Simulation summary

The 102 O atoms in a-InGaZnO (In:Ga:Zn = 2:3:1) (defect-free, melt-quenched sample 8) was studied in HSE06 on r²SCAN geometries (remark: such values missed their lab check; a learned potential made the glass), where its avg. ¹⁷O QCC magnitude (C_Q, all sites) equals 4.39 MHz, its ¹⁷O QCC C_Q (mean magnitude over the 63 oxygen atoms coordinated to 3 metal centers) equals 5.22 MHz and its ¹⁷O QCC C_Q (mean magnitude over the 39 oxygen atoms coordinated to 4 metal centers) equals 3.05 MHz.
Within HSE06 on r²SCAN geometries, the 96 O atoms in amorphous In-Zn oxide (In:Zn = 2:1) (defect-free, quenched sample 3) (remark: such values missed their lab check; a learned potential made the glass) is found to have an avg. ¹⁷O QCC magnitude (C_Q, all sites) of 2.78 MHz, a ¹⁷O QCC C_Q (mean magnitude over the 23 oxygen atoms coordinated to 3 metal centers) of 4.11 MHz and a ¹⁷O QCC C_Q (mean magnitude over the 72 oxygen atoms coordinated to 4 metal centers) of 2.36 MHz.
The 108 O atoms in amorphous Ga2O3 (defect-free, melt-quenched sample 7) was studied in HSE06 on r²SCAN geometries (remark: such values missed their lab check; a learned potential made the glass), where its avg. ¹⁷O QCC magnitude (C_Q, all sites) equals 5.43 MHz, its ¹⁷O QCC C_Q (mean magnitude over the 99 oxygen atoms coordinated to 3 metal centers) equals 5.62 MHz and its ¹⁷O QCC C_Q (mean magnitude over the 7 oxygen atoms coordinated to 4 metal centers) equals 2.63 MHz.
The 105 O atoms in a-InGaZnO (In:Ga:Zn = 10:1:1) (defect-free, melt-quenched sample 6) was studied in HSE06 on r²SCAN geometries (remark: such values missed their lab check; a learned potential made the glass), where its avg. ¹⁷O QCC magnitude (C_Q, all sites) equals 3.23 MHz, its ¹⁷O QCC C_Q (mean magnitude over the 36 oxygen atoms coordinated to 3 metal centers) equals 4.52 MHz and its ¹⁷O QCC C_Q (mean magnitude over the 69 oxygen atoms coordinated to 4 metal centers) equals 2.56 MHz.